Calculated properties

| crystal | system | theory | result |
|---|---|---|---|
| complex of Al(C2H5)3 with Zn(C2H5)(CH3) formed when Al(C2H5)2(CH3) and Zn(C2H5)2 exchange ligands in the gas phase | singlet state | ωB97X-D3(BJ) | entropy change from the isolated reactants at 298 K and 1 bar -206.1 J/(mol K); internuclear distance R(C–Zn) of the additional bond between the two reactant fragments 2.20 angstrom; Mayer bond order for the additional inter-reactant C-Zn bond 0.46; net Hirshfeld charge on the first reactant moiety -0.03 e |
| reactant complex of the gas-phase protolysis TaH(NH2)2Cp2 + NH3 → Ta(NH2)3Cp2 + H2 | singlet state | ωB97X-D3(BJ) | entropy change from the isolated reactants at 298 K and 1 bar -140.1 J/(mol K); net Hirshfeld charge on the first reactant moiety -0.20 e |